Computed values

Crystal, Space group, Case, Method, Remark, Volume [Å³/atom]
ordered Zn0.25Cd0.75S, "Cm, No. 8", "P1 ordering, 46% unlike pairs", r2SCAN, -, 24
In4Al2NSb5, "P3m1, No. 156", -, PBEsol, -, 29
NaMo2O4, "Fd-3m, No. 227", -, MACE-MPA-0 (machine-learned potential), not the ground state, 14
PbSi5N8, "R-3m, No. 166", "biaxial ε∥ = +3%, (0001) plane", r2SCAN, -, 10
NaSnSb, "P63mc, No. 186", -, r2SCAN, -, 32
PtNi, "P-6m2, No. 187", -, EAM (force field), -, 13
SiGe5N8, Cc, -0.8% biaxial strain in the (001) plane, PET-OMat-S (machine-learned potential), -, 12
ZrSi3C2Ge2, "P3m1, No. 156", -, PET-OMAD-S (machine-learned potential), -, 15